pair of neutral Ca and Fe atoms in vacuum, state: lowest found, energy reference: free atoms by scalar-relativistic MP2 (remark: not checked against measurements) -> energy relative to the separated atoms at R = 0.2 Å 9807.2 eV, energy relative to the separated atoms at R = 0.25 Å 6097.9 eV, energy relative to the separated atoms at R = 0.3 Å 3930.1 eV, energy relative to the separated atoms at R = 0.35 Å 2628.9 eV, energy relative to the separated atoms at R = 0.4 Å 1832.5 eV, energy relative to the separated atoms at R = 0.45 Å 1328.9 eV
an isolated pair of neutral Li and V atoms, lowest electronic state found, relative to the separate atoms by scalar-relativistic CCSD(T) (remark: not checked against measurements) -> energy relative to the separated atoms at R = 0.7 Å 69.49 eV, energy relative to the separated atoms at R = 0.8 Å 43.61 eV, energy relative to the separated atoms at R = 0.9 Å 27.24 eV, energy relative to the separated atoms at R = 1 Å 17.19 eV, energy relative to the separated atoms at R = 1.1 Å 11.19 eV, energy relative to the separated atoms at R = 1.2 Å 7.659 eV